First-principles data

PBE+D3(BJ) predicts that a nanosheet of In2 S1 Se2 [Cm, #8] (2 layers) has a ⟨d$_{NN}$⟩ of 2.589 Å, a vertical distance between the top and bottom atoms of 15.83 Å and a mean layer spacing of 9.355 Å.